Calculated properties

compound  system  functional  remark  harmonic frequency ω [cm-1]
SiO₂(101) (α-cristobalite, 4.9 single silanols/nm²)  band of the Zn-O stretch of OH bonded to Zn (mixed with the Zn-O stretch of O bonded to Si and Zn; motion of the slab's own bonds; one mode per cell) at the reacting site before the step Zn-O-H* + Hf(NMe2)4 → Zn-O-Hf(NMe2)3* + HNMe2 (earlier: ZnMe2 binds at O-H and loses Me as CH4, then H2O replaces the grafted group's Me with OH, releasing CH4), 1.6 nm² per periodic cell  DFT (PBEsol)  such values missed their lab check in r2SCAN+rVV10; less sure, as it couples to atoms that were held  651